First-principles data

PBEsol+D3 gives a neutral gallium vacancy in trigonal ordered In0.5Ga0.5N (space group P3m1, no. 156) (36-atom supercell, referenced to the pure elements) (remark: doubtful: it includes the strain energy of another functional's geometry) a formation energy E_f of 7.25 eV.

rev-vdW-DF2 gives an atomically thin sheet of CdI2-type iron(II) bromide (2 monolayers) a DOS near E_F (about ±0.2 eV) of 0.940 states/eV per atom, an electron spin polarization in an energy window around E_F of -100 % and a largest on-site spin moment of 3.452 Bohr magnetons.

DFT (PBEsol) gives the (101) surface of SrBaH4 (space group P4/mmm) (14.1 Å film) (remark: doubtful: it includes the strain energy of another functional's geometry) a surface energy σ of 0.31 J/m^2.

PET-MAD-S 1.6 (machine-learned potential) gives hexagonal ordered TaAs0.5P0.5 (space group P-6m2, no. 187) an elastic constant C44 of 161.7 GPa, a Poisson's ratio (Voigt–Reuss–Hill average) of 0.236, a longitudinal sound speed in the polycrystalline material of 5.087 km/s, a polycrystalline transverse sound velocity of 2.990 km/s and a θ_D from the mean sound velocity of 387.5 K.

PET-OMAD-S (machine-learned potential) predicts that HfZrTi2Si3Ge (space group Pm) has a bulk elastic modulus of 139 GPa.

DFT-LDA predicts that the (001) facet of tetragonal CoCu2 (space group I4/mmm, no. 139) (5.5 Å thin film) has a net magnetization of 0.47 μB/atom.

PET-MAD-S 1.6 (machine-learned potential) predicts that trigonal copper indium diselenide (CuInSe2) (space group P3m1, no. 156) has a lowest zone-center optical phonon frequency (negative if imaginary) of 33.11 cm^-1.

DFT (r2SCAN) predicts that Zr2CAl MAX phase (space group P63/mmc, no. 194) has a ΔE_f of -0.78 eV atom⁻¹.

PW91 gives the (10-10) facet of hexagonal gallium selenide (GaSe) (space group P63/mmc, no. 194) (13.3 Å thin film) a surface energy σ of 0.31 J/m^2.

r2SCAN+rVV10 predicts that a neutral sulfur vacancy (site 1 of 3) in trigonal ordered SnS1.5Te0.5 (space group P3m1, no. 156) (24-atom simulation cell) has a DOS near E_F (about ±0.4 eV) of 0.241 states/eV per atom.

DFT (PBEsol) predicts that tetragonal ordered HgTe0.5S0.5 (space group P-4m2, no. 115) has an atomic volume of 29.9 Å³/atom.

DFT (PBE) gives a neutral tellurium vacancy (site 1 of 2) in monoclinic Cu2CdGeTe4 (space group C2, no. 5) (biaxially strained by +0.75% in the (110) plane, cell of 32 atoms) an average outward relaxation of the first-neighbor shell around the defect of 0.380 Å and a maximum host-atom displacement of 0.685 Å.

DFT-LDA gives the (11-20) facet of trigonal ordered HgSe0.5Te0.5 (space group P3m1, no. 156) (8.9 Å thin film) a mean distance to the closest neighbouring atom of 2.631 Å, a height difference between the highest and lowest nuclei in the film of 7.393 Å and a minimum atomic pair distance r_min of 2.571 Å.

DFT (r2SCAN) gives a sheet of TaSe2 a lattice constant a of 3.514 Å and a z_max − z_min of the atomic positions of 3.248 Å.

PBEsol+D3(BJ) predicts that the (0001) facet of corundum-type indium sulfide (11.9 Å thin film) (remark: doubtful: it includes the strain energy of another functional's geometry) has a surface energy σ of 0.44 J/m^2.

DFT (PBEsol) predicts that Cd12S9Te2Se (space group P31m) (remark: doubtful: the gap is so narrow that the bands may be inverted) has a directional harmonic mean hole mass ⟨1/m_h*⟩⁻¹ of 0.212 m_0.

vdW-DF-C09 gives a bromine-on-sulfur substitution (site 3 of 5) in monoclinic Ta2Mo2S5Te3 (space group Cm, no. 8) (1 out of 10) (remark: doubtful) a DOS near E_F (about ±0.4 eV) of 0.368 states/eV per atom.

DFT-LDA predicts that a neutral vanadium vacancy in tetragonal Ag2GaVTe4 (space group I-4, no. 82) (32-atom simulation cell) has a net magnetic moment of the simulation cell (spin only) of 3.026 Bohr magnetons and a largest on-site spin moment of 1.302 Bohr magnetons.

DFT (PBEsol) gives the (11-20) facet of hexagonal Ti4SiPd (space group P-6m2, no. 187) (4.5 Å thin film) a WF of 4.03 eV.

MACE-MPA-0 (machine-learned potential) gives IrPd3 (space group P21/m) (remark: without LO-TO splitting) a highest-frequency Γ mode without LO–TO splitting of 199 cm^-1.

DFT (PBE) gives Pb4GeSeTe4 (space group R3m) a theoretical electronic band gap of 0.50 eV.

rev-vdW-DF2 gives an atomically thin sheet of monoclinic FeNiCl4 (space group C2/m, no. 12) (1 monolayer) a WF of 5.86 eV.

DFT-LDA gives a (11-20) slab of chromium diboride (CrB2) (approx. thickness 7 Å, Mo instead of the outermost Cr) a DOS near E_F (about ±0.2 eV) of 0.698 states/eV per atom and a largest on-site spin moment of 0.017 Bohr magnetons.

DFT (PBE) predicts that a neutral Ga vacancy in a sheet of GaGeTe (24-atom cell) (remark: doubtful) has a WF of 4.46 eV.

PET-OMAD-S (machine-learned potential) gives hexagonal AgCu2Sn (space group P-6m2, no. 187) a ΔE_f of 0.18 eV atom⁻¹.

DFT-LDA gives a sheet of HfZrSnSe6 (space group Cm) (1 layer) (remark: doubtful: it includes the strain energy of another functional's geometry) a ΔE_f of -0.95 eV atom⁻¹.

DFT (PBEsol) gives a nitrogen-on-oxygen substitution (site 4 of 4) in trigonal ordered Mg0.25Zn0.75O (space group P3m1, no. 156) (1 out of 16) a substitutional energy of 4.39 eV.

DFT (PBEsol) predicts that the (10-10) surface of NaLi6Sc (space group R-3m) (7.2 Å film) has a mean distance to the closest neighbouring atom of 2.942 Å, a height difference between the highest and lowest nuclei in the film of 8.436 Å and a minimum atomic pair distance r_min of 2.699 Å.

DFT-LDA gives the (11-20) facet of hexagonal PbSnSb2 (space group P-6m2, no. 187) (10.3 Å thin film) a surface energy σ of 0.40 J/m^2.

DFT (r2SCAN) gives the (101) facet of TlSe-type thallium indium diselenide (10.4 Å thin film) an ionization potential (IP) of 4.97 eV.

PET-OMat-S (machine-learned potential) gives the (001) facet of orthorhombic platinum digermanide (PtGe2) (space group Pnnm, no. 58) (4.4 Å thin film) a surface energy σ of 0.93 J/m^2.

DFT-LDA predicts that a neutral Hf vacancy in HfTa2C3 (space group Immm) (30-atom cell) has a DOS near E_F (about ±0.4 eV) of 0.242 states/eV per atom.